Computed values

a-InGaZnO4, Ga atom (bonded to 5 O; 3.18 Å from the defect) at an O vacancy (charge +2; the missing O was bonded to 2 In and 1 Ga; nearest metals Ga at 2.4 Å, In at 2.5 Å, In at 2.5 Å, Ga at 3.0 Å and Zn at 3.1 Å) / LAK on r2SCAN geometries (remark: such values missed their lab check; a learned potential made the glass) / ⁷¹Ga C_Q 5.2 MHz